{"compound": "superlattice of alternating (001) layers of perovskite SrTiO3 and SrZrO3", "system": "1/3 SL, zero-stress cell, space group 7 (Pc), pseudocubic frame, a ≤ b", "method": "r²SCAN+rVV10", "remark": "not checked against measurements", "cell parameter a [angstrom]": 4.067, "length of lattice vector b [angstrom]": 4.067, "lattice constant c [angstrom]": 4.044, "cell volume divided by the number of formula units [Å3]": 66.89, "⟨B–X–B⟩ angle (B = octahedral cation, X = bridging anion) [°]": 158.4, "largest deviation of α, β or γ from 90° [°]": 0.1}
{"compound": "reaction Cu(Me-amd)* → Cu(CH3NC(CH3)NCH2)* + H* on Al-terminated θ-CuAl2(001) precovered with 2.2 Me-amd per nm²", "system": "1.83 nm² cell, Me-amd: N,N'-dimethylacetamidinate", "method": "optB88-vdW//rev-vdW-DF2", "remark": "the same calculation in rev-vdW-DF2 missed its lab check on clean surfaces' barriers; the layer has a lower arrangement that the search missed; the surface itself rearranges; the layer rearranges into a higher form than its reference, and a lower one may exist; any barrier to entering the layer is left out", "ETS relative to the gas-phase reactant [eV]": -2.45}
{"compound": "threefold-coordinated As with a dangling bond, bonded to one As, one Ga and one In, near the interface of Al2O3 on the As-terminated In0.5Ga0.5As(001) surface", "system": "1.4 Å into the In0.5Ga0.5As from interface 2, the lower As-terminated (001) face of In0.5Ga0.5As against Al2O3, total charge 0, reaction: among the atoms of As• + H2S, a step that forms As-S", "method": "LC-ωPBE", "remark": "one path at one site in one model; a more direct path may be much lower; a doubtful saddle; no saddle lies above both ends; not checked against measurements", "ETS relative to neutral DB + H2S(g) [eV]": -0.17}
{"compound": "non-crystalline In2O3", "system": "In atom (bonded to 5 O; 3.87 Å from the defect) at interstitial H (charge -1; as H on metal; nearest metals In at 1.9 Å, In at 2.0 Å, In at 2.8 Å, In at 3.0 Å and In at 3.3 Å)", "method": "HSE06 on r²SCAN geometries", "remark": "such values missed their lab check, which had only other elements; a learned potential made the glass; usually not the lowest form at this charge; the sign means little, as η is near 1", "¹¹⁵In quadrupolar coupling constant C_Q [MHz]": -158}
{"compound": "amorphous mixed oxide of indium, gallium and zinc in the atomic proportions 1:4:1", "system": "O atom (bonded to 2 Ga and 1 Zn; 3.75 Å from the defect) at an O vacancy holding one H (charge +1; as H on metal; the missing O was bonded to 1 In and 2 Ga; nearest metals Ga at 2.0 Å, In at 2.1 Å, Ga at 2.2 Å, Ga at 3.1 Å and In at 3.6 Å)", "method": "HSE06 on r²SCAN geometries", "remark": "such values missed their lab check; a learned potential made the glass", "¹⁷O quadrupole coupling constant (C_Q) [MHz]": 6.11}
{"compound": "amorphous indium-gallium oxide (3:1 In:Ga)", "system": "O atom (bonded to 3 In and 1 Ga; 3.51 Å from the defect) at interstitial H (charge -1; as a hydroxyl; nearest metals Ga at 2.3 Å, In at 2.6 Å, In at 2.8 Å, Ga at 3.0 Å and In at 3.3 Å)", "method": "LAK on r²SCAN geometries", "remark": "such values missed their lab check; a learned potential made the glass; the structure isn't a minimum in HSE06; it may ionize in a larger cell; metals trap two of the electrons, and in HSE06 such forms are almost never as stable as charge +1; includes a lasting rearrangement of the glass", "¹⁷O quadrupole coupling constant (C_Q) [MHz]": -3.15}
{"compound": "β-Ga2O3", "space_group": "No. 12", "system": "Mg–vacancy complex (MgGa–VGa), on Ga bonded to 4 O at 1.84 Å on average and Ga bonded to 4 O at 1.84 Å on average, magnetization 2 μB per cell at charge +2 and 1 μB per cell at charge +1", "method": "HISS + one-dimensional multiphonon theory with HSE06 coupling", "remark": "the same atoms are lower as another defect; the host also self-traps holes; the repulsion is overstated; such values missed their lab check badly, and real capture can be far faster", "direct multiphonon-emission cross section for valence-band hole capture at 300 K, q = +1 [cm²]": 2.6e-20}
{"compound": "α-cristobalite SiO2(101) with 4.9 single Si-OH groups per nm²", "system": "reaction O-Sb(NMe2)2* + H → O-Sb(NMe2)* + HNMe2 (ligand's removal by a hydrogen atom; following O-H* + Sb(NMe2)3 → O-Sb(NMe2)2* + HNMe2; the grafted Sb is bonded to one O of the surface), in-plane supercell area 1.63 nm²", "method": "r²SCAN+rVV10", "difference in zero-point energy between the separated products and the separated reactants (products minus reactants) [eV]": 0.28}
{"compound": "layered hexagonal AlN co-doped with 8.33 cat% Mg and 8.33 cat% Si, held flat", "system": "in-plane cell vectors of the wurtzite phase's (0001) plane scaled by -1% biaxial strain, one special quasi-random Al40Mg4Si4N48 cell", "method": "r²SCAN+rVV10", "remark": "not checked against measurements", "unit-cell parameter a [angstrom]": 3.078, "c [angstrom]": 4.475}
{"compound": "MFM capacitor at 0 V (ferroelectric: tetragonal P4mm PbZr0.5Ti0.5O3 (001), both electrodes: Cu (001))", "system": "16 cation planes thick, ending in (Zr,Ti)O2 below and PbO above, ordered alloy, fcc Cu strained to fit the film, single domain, polarized toward the top interface, at the interface that the polarization points away from", "method": "r²SCAN+rVV10", "remark": "not checked against measurements", "2D density of Ti(film)···Cu(electrode) close contacts [per nm²]": 12.6, "shortest Ti(film)–Cu(electrode) distance [angstrom]": 2.93, "average Ti–Cu contact length (Ti in the film, Cu in the electrode) [angstrom]": 2.96}
{"compound": "amorphous mixed oxide of indium, gallium and zinc in the atomic proportions 2:3:1", "system": "O atom (bonded to 2 In and 1 Ga; 2.46 Å from the defect) at interstitial H (charge +1; as a hydroxyl; nearest metals Ga at 2.4 Å, Ga at 2.5 Å, Ga at 3.2 Å, Ga at 3.2 Å and In at 3.5 Å)", "method": "r²SCAN", "remark": "such values missed their lab check; a learned potential made the glass; includes a lasting rearrangement of the glass", "¹⁷O quadrupole coupling constant (C_Q) [MHz]": 4.32, "electric-field-gradient (EFG) asymmetry η": 0.40}
{"compound": "initially bare Mo(211), after adsorbing 1.0 S per nm²", "system": "removal of one surface atom as Mo(g), 0.97 nm² cell", "method": "RPBE//r²SCAN+rVV10", "remark": "not checked against measurements; an upper bound; its electronic state is in doubt; r2SCAN+rVV10's magnetism here may be an artefact", "lowest removal energy found among the sites, with any ligands supplied by the surface [eV]": 6.34}
{"compound": "silicon (111) surface, initially bare with a (2×2) adatom and rest-atom structure, with 10.4 × 10¹⁴ I atoms/cm² adsorbed", "system": "1.53 nm² slab cell", "method": "r²SCAN+rVV10", "remark": "a rebuilt layer, which a real surface needn't reach", "N_broken (back bonds, per cell)": 11}
{"compound": "amorphous gallium-zinc oxide (1:2 Ga:Zn)", "system": "H atom (neighbours Ga at 1.64 Å (which has 4 O), Zn at 1.73 Å (4 O); nearest O at 2.48 and 2.54 Å) at an O vacancy with one H 2.9 Å away (charge 0; as H on metal; the missing O was bonded to 1 Ga and 3 Zn; the metals nearest to the vacant site are Zn at 1.7 Å, Zn at 1.9 Å, Ga at 3.4 Å, Zn at 3.4 Å and Ga at 3.6 Å)", "method": "HSE06 on r²SCAN geometries", "remark": "not checked against measurements; a learned potential made the glass; this form is never the stable one in HSE06", "¹H isotropic hyperfine coupling constant [MHz]": 8.3, "weakest principal hyperfine coupling to the hydrogen-1 nucleus [MHz]": 6.4, "¹H hyperfine interaction along the principal axis of second-strongest coupling [MHz]": 6.6, "principal ¹H hyperfine coupling constant of greatest magnitude [MHz]": 12.0}
{"compound": "substitutional F at the O site in amorphous InGaZnO4", "system": "O site with Ga–O = 1.92 Å and Zn–O = 1.94, 1.99, 2.06 Å before defect formation", "method": "r²SCAN", "remark": "a learned potential made the glass; not checked against measurements; one site in one model", "Fermi level, counted upwards from the conduction band minimum, at which the ion takes two electrons and parts into a neutral O vacancy and a distant ion (charge +1) [eV]": 0.82}
{"compound": "oxygen vacancy with incorporated nitrogen near the interface between amorphous HfO2 and the amorphous InGaZn4O7 beneath it", "system": "depth in a-InGaZn4O7 = 2.7 Å, relative to interface 1", "method": "TASK", "remark": "one site in one model; the glass itself may hold the carrier; the passivant doesn't stay bonded at the defect; the defect moves or rebonds away from this site; includes a wider rearrangement of the stack; an unsure charge correction; its depth differs with its charge; the same calculation in HSE06 missed its lab check", "E(+5/+4) − EV, with EV of amorphous InGaZn4O7 [eV]": 1.41}